| Compound | System | Theory | Remark | Segregation energy from a substitutional site in bulk Mo (negative if bound) [eV] |
|---|---|---|---|---|
| platinum at the Σ17 (530)[001] symmetric tilt boundary of bcc Mo | substituting for Mo 3.0 Å from the boundary plane, one solute atom per 0.87 nm² | r2SCAN meta-GGA | this method missed its lab check | -0.78 |